Simulation summary

compound; space group; case; functional; result
Ta4Al2CN; P-3m1; -; WC; density of states within about 0.4 eV of the Fermi level 0.305 states/eV per atom
NiAg2Cu5; Pmmm; -; LDA; density of states within about 0.4 eV of the Fermi level 0.441 states/eV per atom
CoCr2Se4; C2/m; (001) face, thickness t = 5.4 Å; r2SCAN; density of states within about 0.2 eV of the Fermi level 0.459 states/eV per atom
Y3ZnGa2; -; (110) thin film, ≈10 Å thick, Ga → Sn substitution at the outermost Ga sites; PBEsol; work function 3.9 eV